formula; symmetry; case; method; result
CoPd₂Au₂Cu; Pm, No. 6; biaxially strained by +1% in the (001) plane; EAM (force field); "total energy per atom referenced to zero strain 2.223 meV atom⁻¹; mean in-plane stress σ∥ (positive = tensile) 2.372 GPa"
Sc₂GaN₃; P3̄m1, No. 164; biaxially strained by -0.75% in the (0001) plane; MACE-MPA-0 (machine-learned potential); "total energy per atom referenced to zero strain 1.870 meV atom⁻¹; mean in-plane stress σ∥ (positive = tensile) -3.730 GPa"
MgZn₅O₆; P3m1, No. 156; uniaxial [11̄00] strain of +1%; r²SCAN; "total energy per atom referenced to zero strain 0.385 meV atom⁻¹; σ_uniaxial (tensile > 0) 1.224 GPa"
zinc-blende aluminum phosphide; -; uniaxial [001] strain of +0.75%; LDA; "total energy per atom referenced to zero strain 0.286 meV atom⁻¹; σ_uniaxial (tensile > 0) 0.650 GPa"
pilsenite (Bi4Te3); R-3m; +1.5% biaxial strain in the (0001) plane; GGA-PBE; "total energy per atom referenced to zero strain 2.853 meV atom⁻¹; mean in-plane stress σ∥ (positive = tensile) 0.840 GPa"
SrZn₂Sb₂; P3̄m1, No. 164; uniaxial [112̄0] strain of +3%; RPBE; "total energy per atom referenced to zero strain 4.946 meV atom⁻¹; σ_uniaxial (tensile > 0) 1.750 GPa"
Zr₆FeTe₂; P6̄2m, No. 189; applied [0001]–[112̄0] shear of +1.5%; SevenNet-l3i5 (machine-learned potential); "total energy per atom referenced to zero strain 0.660 meV atom⁻¹; tangential stress 0.657 GPa"
In₃GaTe₂Se₂; P3m1, No. 156; biaxially strained by -1.6% in the (0001) plane; PBE+D3(BJ); "total energy per atom referenced to zero strain 3.757 meV atom⁻¹; mean in-plane stress σ∥ (positive = tensile) -1.188 GPa"